Simulation summary

BaSrFeBiO6 in F-43m, +1% uniaxial strain along [110]; DFT-PBE (remark: not the ground state); net spin moment: 0.30 μ_B/atom
TiGeSiO$_6$ in No. 3, -1% biaxial strain in the (001) plane; DFT-PBEsol (remark: doubtful); m$_h$* (harmonic average over directions): 2.652 mₑ
ordered W$_{0.5}$Mo$_{0.5}$SSe in No. 156, +1.2% shear strain between [11-20] and [0001]; PBE+D3(BJ); average nearest-neighbor distance: 2.457 Å; shortest W–neighbor distance in the first coordination shell: 2.411 Å; d$_{max}$ from W to its first coordination shell: 2.531 Å
CSi3 in P3m1, +5.4% shear strain between [0001] and [1-100]; GFN1-xTB (tight binding); DOS within ~0.2 eV of E$_F$: 0.052 states/eV per atom; energy relative to the unstrained structure: 7.638 meV/atom; shear stress τ: 2.753 GPa